CuSrSi (P-6m2), wavelength: 555, thickness: 10
functional: GGA-PBEsol
reflectance difference between polarizations at 555 nm: 44 points